First-principles data

crystal & space group & case & functional & theoretical band gap [eV] \\
\hline
ordered GeS$_{0.5}$Te$_{0.5}$ & Cm & uniaxial strain ε = -4.5% along [010] & DFT (LDA) & 0.00 \\